Simulation summary

monoclinic zirconium(IV) oxide, N–C defect pair (NO–CO), charge +2, spin 1/2, on the O site with 3 Zr at a mean 2.09 Å and the O site with 3 Zr at a mean 2.09 Å, about C1 symmetry, nucleus: N with 1 C at 1.23 Å and 3 Zr at 2.28 to 2.66 Å, part of the defect, 1.23 Å from the atom with the most spin by DD-PBE0 on HSE06 geometries => ¹⁴N Fermi contact hyperfine constant -0.40 MHz, ¹⁴N dipolar HFCC A_dip (A∥ = A_iso + 2A_dip) 9.78 MHz, ¹⁴N nuclear quadrupole coupling constant 2.20 MHz, integrated spin magnetization in the atom's Voronoi volume 0.201 electrons